We ran r²SCAN on the (150) LaSnBi surface [No. 63] and found that its E_surf is 0.75 J m⁻².

When the (10-3) MnFe4Ga surface [No. 2] is calculated with r²SCAN, the E_surf is 2.01 J m⁻².